We ran r2SCAN+rVV10 on BHf₂Te MAX phase and found that its total magnetic moment per atom is 0.0 μ_B/atom.